Task: estimate the harmonic transition-state theory on optB88-vdW//rev-vdW-DF2 result for MoO2Cl2(a) + SiH3(a) → MoO2Cl(a) + SiH3Cl(a) on a Mo(321) surface (remark: the same calculation in rev-vdW-DF2 missed its lab check on barriers; only an estimate, as no saddle converged; further bonds break past the saddle).
Answer: log10 of the forward rate constant in s⁻¹ (200 °C, per site at unit coverages) -3.5, log10 of the forward rate constant in s⁻¹ (300 °C, per site at unit coverages) -0.4, log10 of the forward rate constant in s⁻¹ (400 °C, per site at unit coverages) 1.8 and log10 of the backward rate constant in s⁻¹ (300 °C, per site at unit coverages) 8.9

Task: estimate the r²SCAN result for fcc iridium (r2SCAN-relaxed structure).
Answer: ballistic conductance per area (across the (001) plane) 2.02 ×10¹⁵ S/m², ballistic conductance per area (across the (110) plane) 2.01 ×10¹⁵ S/m² and ballistic conductance per area (across the (111) plane) 1.89 ×10¹⁵ S/m²

Task: estimate the ωB97M-V//ωB97X-D3(BJ) result for gaseous Ru(acac)3 (name: tris(acetylacetonato)ruthenium).
Answer: change in the cation's energy on relaxing from the neutral's geometry -0.25 eV and change in the anion's energy on relaxing from the neutral's geometry -0.27 eV

Q: What does rev-vdW-DF2//r2SCAN+rVV10 give for BuPO3H2 adsorbed on dried amorphous SiO2, with strained, exposed Si and 1.4 free OH per nm² (coverage 0.69 per nm², intact) (remark: the same calculation in r2SCAN+rVV10 missed its lab check; one small patch, and a learned potential made the glass; the surface is metastable, as it has a lower form; at best metastable, as a reacted form is lower in r2SCAN+rVV10)?
A: The adsorption energy (negative if bound) is -2.26 eV.

Task: estimate the HSE result for Al_Hf in a stack of (010)-oriented m-HfO2 between (001)-oriented TiN electrodes with an O excess of 3.7 nm⁻² (monoclinic HfO2 region, 3.3 Å away from the last atomic plane of the electrode at interface 1, bonded to 6×O, 9.4×10¹³ cm⁻²) (remark: one site in one model; a hybrid's energy for a metal is a doubtful reference; not checked against measurements).
Answer: formation energy at the electrode's Fermi level (against fcc Al and hcp Hf) 1.49 eV

Q: What does scalar-relativistic r2SCAN give for an isolated I⁰–W⁰ atom pair (spin treatment: unrestricted, state: lowest found)?
A: The expectation value of S² (0.9 Å apart) is 0.76, the expectation value of S² (1 Å apart) is 0.76, the expectation value of S² (1.1 Å apart) is 0.76, the expectation value of S² (1.2 Å apart) is 0.77, the expectation value of S² (1.3 Å apart) is 0.75 and the expectation value of S² (1.4 Å apart) is 0.76.

Task: estimate the r2SCAN + T-matrix and Boltzmann transport result for Zr on Al's site in zinc-blende AlAs (space group F-43m) (charge +1, no free-carrier scattering, 1e20 defects/cm³) (remark: this method missed its lab check on dopants that give free carriers).
Answer: lattice thermal conductivity at 300 K (with only the defect's mass change) 50.5 W/(m K)

Q: What does PBE0-D3(BJ)/SMD//B3LYP-D4 with no outer waters give for the aqueous conversion of [FeCl3(H2O)2]⁻ (trigonal bipyramidal, quintet) to [FeCl3(H2O)]⁻ (tetrahedral, quintet) (balanced with H2O(l)) (remark: not checked against measurements)?
A: The standard Gibbs energy change at 25 °C is -9.3 kJ/mol.

Q: What does r2SCAN-D4//ωB97X-D3(BJ) give for gaseous Co(OH) (name: hydroxocobalt) (remark: not checked against measurements)?
A: The adiabatic ionization energy is 8.06 eV, the vertical electron affinity is 1.17 eV, the adiabatic electron affinity is 1.20 eV and the anion vertical detachment energy is 1.31 eV.

Q: What does ωB97M-V//ωB97X-D3(BJ) give for gaseous GaCl2 (name: gallium dichloride)?
A: The Ga 4s share of the orbital emptied by vertical ionization is 40 %, the Cl 3p share of the orbital emptied by vertical ionization is 38 %, the Ga 4p share of the orbital emptied by vertical ionization is 16 %, the share of the orbital emptied by vertical ionization that lies outside the free atoms' occupied shells is 6 % and the root-mean-square radius of the orbital emptied by vertical ionization is 1.9 Å.

Q: What does RPBE//rev-vdW-DF2 give for the reaction RuO(dmpd)* → Ru(dmpd)* + O* on Ru(10-11) (dmpd: 2,4-dimethylpentadienyl)?
A: The activation barrier from the adsorbed reactant is 0.30 eV.

Q: What does r²SCAN give for substitutional N on a threefold-coordinated Ge site with three Ge neighbors near the Al2O3/Ge(001) interface (distance from interface 1 0.3 Å, within Ge, upper (001) face adjoining Al2O3) (remark: one site in one model; includes a wider rearrangement of the stack; not checked against measurements)?
A: The passivation reaction energy (negative if exothermic) exchanging atoms with N2 molecules and Ge (Fermi level at mid-gap of Ge) is 1.63 eV.